| Formula | Space group | Case | Functional | Remark | Result |
|---|---|---|---|---|---|
| ordered In<sub>0.4</sub>Ga<sub>0.6</sub>P<sub>0.6</sub>As<sub>0.4</sub> | Cm, monoclinic | neutral antisite In on the Ga sublattice (next to 1 As and 3 P), 30-atom cell | revPBE | - | theoretical max. energy gap near E<sub>F</sub> 0.630 eV; theoretical energy separation between the highest filled and lowest empty states 0.630 eV |
| TiHf2NbSi4 | Pmmm | - | r2SCAN meta-GGA | - | volume 16 Å³ per atom |
| TiVO<sub>4</sub> | Cmmm, orthorhombic | (010) surface plane, 6.5 Å film | DFT (PBEsol) | - | vacuum work function 5.2 eV |
| ordered Hf<sub>0.5</sub>Zr<sub>0.5</sub>O<sub>2</sub> | P2<sub>1</sub>, monoclinic | (100) surface plane, 5.0 Å film | DFT (PBEsol) | - | γ<sub>surf</sub> 1.7 J m-2 |
| TiMoS<sub>3</sub>Te | P3m1, trigonal | - | DFT-LDA | doubtful | D(E) averaged from about 0.4 eV below to about 0.4 eV above E<sub>F</sub> 0.478 states/eV per atom |
| HfPtS<sub>2</sub>Se<sub>2</sub> | Pm, monoclinic | nanosheet, 1 layer | PBE0@PBE | doubtful | E<sub>vac</sub> − E<sub>VBM</sub> 6.2 eV |
| ordered PbSe<sub>0.75</sub>S<sub>0.25</sub> | Pm-3m, cubic | - | r2SCAN meta-GGA | - | K<sub>0</sub> 53 GPa |
| Ta<sub>2</sub>WSi<sub>6</sub> | C222, orthorhombic | (001) surface plane, 19.6 Å film | DFT (PBEsol) | - | ⟨d<sub>NN</sub>⟩ 2.545 Å; separation of the film's two opposite outermost atomic planes 17.50 Å; minimum distance between any two atoms 2.509 Å |